{"compound": "stibnite (antimony(III) sulfide)", "system": "Bi-for-Sb substitution, on the 4c site with 6 S neighbours at a mean 2.84 Å", "method": "r²SCAN+rVV10 with HSE06 band edges", "remark": "a charge may not be stable; a lower state may be missing; a further charge may be stable", "highest stable charge [e]": 2}
{"compound": "tetragonal Al2AsSb", "space_group": "P-4m2", "system": "O-for-Sb substitution, an ordered alloy", "method": "DD-RSH-CAM", "remark": "this method missed its lab check", "highest stable charge [e]": 1, "lowest stable charge [e]": -1}
{"compound": "cubic MgSe4Zn3", "space_group": "P-43m", "system": "N-for-Se substitution, an ordered alloy", "method": "r²SCAN with HSE06 band edges", "remark": "a further charge may be stable; this method missed its lab check", "highest stable charge [e]": 0.00, "lowest stable charge [e]": -1}
{"compound": "tetragonal MgSe2Zn", "space_group": "P-4m2", "system": "interstitial As atom, an ordered alloy", "method": "hybrid DFT (HSE06)", "remark": "a lower state may be missing; the guest may have taken a host atom's site; this method missed its lab check", "highest stable charge [e]": 3}
{"compound": "orthorhombic antimony(III) selenide", "space_group": "Pnma", "system": "Be-for-Sb substitution, on the 4c site with 6 Se neighbours at a mean 2.95 Å", "method": "r²SCAN+rVV10 with HSE06 band edges", "remark": "this method missed its lab check", "highest stable charge [e]": 1, "lowest stable charge [e]": -1}
{"compound": "zinc-blende ZnS", "space_group": "F-43m", "system": "Hf on Zn's site", "method": "r²SCAN with HSE06 band edges", "highest stable charge [e]": 2, "lowest stable charge [e]": 0.00}
{"compound": "monoclinic Al7GaN8", "space_group": "Cm", "system": "Ca-for-Ga substitution, an ordered alloy", "method": "DD-RSH-CAM", "remark": "a lower state may be missing; a further charge may be stable; this method missed its lab check", "highest stable charge [e]": 2, "lowest stable charge [e]": -1}
{"compound": "1T-hafnium disulphide", "system": "interstitial N atom", "method": "DD-RSH-CAM", "remark": "a lower state may be missing; this method missed its lab check", "highest stable charge [e]": 1, "lowest stable charge [e]": -1}